Calculated properties

compound; case; functional; shortest hydrogen bond at the most stable domain-wall position [Å]; H Bader charge at the energetically favoured wall site [e]; shortest bond length of H in the energetically favoured domain [Å]; Bader charge of H in its preferred domain [e]
polar orthorhombic Pca2₁ ZrO2 with a proton bound to O at the 180° domain wall on (010); defect with charge +1 at (0.25, 0.75, 0.25) of the nonpolar parent unit cell, 3-coordinate oxygen site, one per 54 Å² of a Pbca-like wall that reverses the tetragonal pattern and keeps the polar layers in register; r2SCAN+rVV10; 0.97; 0.57; 0.97; 0.57